Computed values

Calculations on CoNi₃Ga₄Ge₄ (No. 121) (-1.2% uniaxial deformation along [110]) with PET-OMat-S (machine-learned potential) yield a lowest zone-centre optic mode frequency (negative when imaginary) of 84.66 1/cm.

Calculations on PtCoSi (No. 129) with HSE06 hybrid DFT yield a lowest zone-centre optic mode frequency (negative when imaginary) of 94.66 1/cm.